Ce4Rh4Si3 (C2/c)
functional: r²SCAN
root-mean-square Fermi velocity: 1.32 10⁵ m/s
plasma frequency along a: 1.45 eV
plasma frequency along b: 1.23 eV
plasma frequency along c: 1.46 eV

ScNi3 (Pm-3m)
functional: r²SCAN
root-mean-square Fermi velocity: 3.23 10⁵ m/s
plasma frequency along a: 4.06 eV
plasma frequency along b: 4.06 eV
plasma frequency along c: 4.06 eV

LaGaAl (I41md)
functional: r²SCAN
root-mean-square Fermi velocity: 4.69 10⁵ m/s
plasma frequency along a: 3.75 eV
plasma frequency along b: 3.75 eV
plasma frequency along c: 3.61 eV

LuThIr4 (F-43m)
functional: r²SCAN
root-mean-square Fermi velocity: 3.51 10⁵ m/s
plasma frequency along a: 3.48 eV
plasma frequency along b: 3.48 eV
plasma frequency along c: 3.48 eV

Ca5Al5Sn (P-6m2)
functional: r²SCAN
root-mean-square Fermi velocity: 4.10 10⁵ m/s
plasma frequency along a: 2.59 eV
plasma frequency along b: 2.59 eV
plasma frequency along c: 2.58 eV

Co3Si2 (P-3m1)
functional: r²SCAN
root-mean-square Fermi velocity: 5.33 10⁵ m/s
plasma frequency along a: 5.02 eV
plasma frequency along b: 5.02 eV
plasma frequency along c: 4.18 eV

Lu2Ir3Al (P63/mmc)
functional: r²SCAN
root-mean-square Fermi velocity: 3.62 10⁵ m/s
plasma frequency along a: 2.68 eV
plasma frequency along b: 2.68 eV
plasma frequency along c: 3.24 eV

TaCo2Al5 (I4/mmm)
functional: r²SCAN
root-mean-square Fermi velocity: 3.62 10⁵ m/s
plasma frequency along a: 1.74 eV
plasma frequency along b: 1.74 eV
plasma frequency along c: 2.00 eV

TbAl4 (Imma)
functional: r²SCAN
root-mean-square Fermi velocity: 6.70 10⁵ m/s
plasma frequency along a: 5.13 eV
plasma frequency along b: 3.20 eV
plasma frequency along c: 3.34 eV

Co4Ga3Ge (Im-3m)
functional: r²SCAN
root-mean-square Fermi velocity: 6.04 10⁵ m/s
plasma frequency along a: 4.57 eV
plasma frequency along b: 4.57 eV
plasma frequency along c: 4.57 eV

CaCu5-type LaCu5
functional: r²SCAN
root-mean-square Fermi velocity: 4.96 10⁵ m/s
plasma frequency along a: 4.15 eV
plasma frequency along b: 4.15 eV
plasma frequency along c: 6.58 eV

BaCu9Ge4 (I4/mcm)
functional: r²SCAN
root-mean-square Fermi velocity: 5.86 10⁵ m/s
plasma frequency along a: 3.40 eV
plasma frequency along b: 3.40 eV
plasma frequency along c: 2.99 eV